According to r2SCAN+rVV10, a free-standing (110) film of 6 cation layers cut from tetragonal (P42/nmc) Hf0.5Zr0.5O2 (indexed on a 3.6 × 3.6 × 5.2 Å cell, Hf and Zr in alternate planes, with 1 HF taken up on each face per 26 Å² cell) (remark: not checked against measurements; it may have no barrier to the lower form; only metastable) has an average metal–OH bond length of surface μ_2-OH of 2.21 angstrom and an average q_Bader of surface OH bound to 2 cations of -0.69 e.
According to r2SCAN+rVV10, a free-standing (001) film of 2 cation layers cut from tetragonal (P42/nmc) ZrO2 (indexed on a 3.6 × 3.6 × 5.2 Å cell, with 2 H2O taken up on each face per 26 Å² cell) (remark: not checked against measurements; the film left that phase as it relaxed, and what it became depends on the search) has an average metal–OH bond length of surface μ_2-OH of 2.22 angstrom and an average q_Bader of surface OH bound to 2 cations of -0.69 e.